First-principles data

Calculations on the (311) surface of Ta8CN7 (Fm-3m) (ending in N (out of CN3) over half a plane of Ta, half a plane of N and 4 Ta and, on the other side, ending in half a plane of N over half a plane of Ta, CN2 (out of CN3) and 4 Ta) with r²SCAN yield a mean direction-averaged surface stress (tensile positive) of 3.2 N/m.